DFT results

simple cubic bismuth
functional: DFT-PBE
length of lattice vector a: 3.278 Å
density: 9.855 g cm⁻³
mean NN distance: 3.278 Å
experiment: Bi (R-3m): density 9.808 g/cm³ (298 K)

MnCoV4O8 in I-4
functional: PBE+U
length of lattice vector a: 6.130 Å
c: 8.515 Å

barium monoferrite (BaFe2S4), biaxial ε∥ = +2.4%, (001) plane
functional: DFT-r2SCAN
length of lattice vector a: 7.925 Å
c: 5.318 Å
density: 3.751 g cm⁻³
mean NN distance: 2.384 Å
minimum first-shell distance around Ba: 3.356 Å
maximum first-shell Ba–neighbour separation r_max: 4.180 Å
experiment: unstrained BaFe2S4 (β, I4/m): a = 7.678, c = 5.292 Å

W2Mo2S3Se5 in P3m1, biaxial ε∥ = -3%, (0001) plane
functional: PBE+D3(BJ)
length of lattice vector a: 3.134 Å
c: 25.32 Å
density: 8.101 g cm⁻³
mean NN distance: 2.452 Å
minimum first-shell distance around W: 2.397 Å
maximum first-shell W–neighbour separation r_max: 2.520 Å

KInClBr in P4mm
functional: DFT-PBEsol
length of lattice vector a: 3.817 Å
c: 7.710 Å
density: 3.979 g cm⁻³
mean NN distance: 3.254 Å

Hf3Nb3Al2C4 in P3m1
functional: DFT-r2SCAN
length of lattice vector a: 3.216 Å
c: 19.14 Å
density: 8.878 g cm⁻³
mean NN distance: 2.332 Å
minimum first-shell distance around Al: 2.867 Å
maximum first-shell Al–neighbour separation r_max: 3.216 Å

Ta2NbTe6 in Cm, biaxial ε∥ = -0.75%, (100) plane
functional: PBE+D3(BJ)
length of lattice vector a: 14.54 Å
b-axis length: 3.572 Å
c: 9.138 Å
density: 9.044 g cm⁻³
mean NN distance: 2.737 Å
minimum first-shell distance around Nb: 2.668 Å

Sr2ZrRuO6 in I4/m, biaxial ε∥ = -1%, (001) plane
functional: DFT-PBEsol
length of lattice vector a: 5.573 Å
c: 8.121 Å
density: 6.103 g cm⁻³
mean NN distance: 2.099 Å
minimum first-shell distance around O: 1.959 Å
maximum first-shell O–neighbour separation r_max: 2.075 Å

Fe4AsPCl2 in P4mm, NM calculation
functional: PBE+D3(BJ)
length of lattice vector a: 3.600 Å
c: 19.97 Å
density: 5.134 g cm⁻³
mean NN distance: 2.191 Å

PbReS2Se2 in P3m1, at p = 3 GPa
functional: rev-vdW-DF2
length of lattice vector a: 3.599 Å
c: 11.23 Å
density: 8.117 g cm⁻³
mean NN distance: 2.580 Å
minimum first-shell distance around S: 2.393 Å
maximum first-shell S–neighbour separation r_max: 2.657 Å

platinum dioxide, isolated sheet
functional: DFT-PBEsol
length of lattice vector a: 3.119 Å
mean NN distance: 2.029 Å
thickness t measured between outermost atomic centres: 1.871 Å
minimum first-shell distance around Pt: 2.029 Å
maximum first-shell Pt–neighbour separation r_max: 2.029 Å

Na2EuIn4 in Cmcm
functional: PBE+U
length of lattice vector a: 19.43 Å
b-axis length: 7.090 Å
c: 6.093 Å

Ag3CuNi2Sn2 in Pm, biaxial ε∥ = +2%, (001) plane
functional: DFT-PBEsol
length of lattice vector a: 6.799 Å
b-axis length: 4.341 Å
c: 8.518 Å
density: 9.801 g cm⁻³
mean NN distance: 2.634 Å
minimum first-shell distance around Ni: 2.539 Å

Sr2BiTaO6 in Amm2
functional: DFT-PBEsol
length of lattice vector a: 8.172 Å
b-axis length: 6.165 Å
c: 6.510 Å
density: 6.695 g cm⁻³
mean NN distance: 2.083 Å
minimum first-shell distance around Bi: 2.206 Å

InAl5N6 in P3m1, biaxial ε∥ = -1.6%, (0001) plane
functional: DFT (LDA)
length of lattice vector a: 3.101 Å
c: 15.49 Å
density: 4.296 g cm⁻³
mean NN distance: 1.889 Å
minimum first-shell distance around Al: 1.858 Å
maximum first-shell Al–neighbour separation r_max: 1.890 Å

Ba3SrBi2 in Immm, +0.75% biaxial strain in the (010) plane
functional: DFT-PBE
length of lattice vector a: 5.355 Å
b-axis length: 5.335 Å
c: 19.15 Å
density: 5.570 g cm⁻³
mean NN distance: 3.647 Å
minimum first-shell distance around Ba: 3.626 Å